crystal & space group & case & theory & remark & surface energy [J/m²] \\
\hline
Y6CoCu5 & Immm & (001) surface, 14.4 Å film & HSE06 hybrid DFT & doubtful: it includes the strain energy of another functional's geometry & 1.10 \\
Mg2CuAs2O8 & P-1 & (001) surface, 18.6 Å film & optB88-vdW & doubtful: it includes the strain energy of another functional's geometry & 0.68 \\